Simulation summary

* diaspore-type HGaO2, +0.75% uniaxial deformation along [010]: DFT-PBEsol hole mass (harmonic mean over directions) 2.650 m_e, energy relative to the unstrained cell 0.315 meV/atom, uniaxial stress, positive in tension 1.948 GPa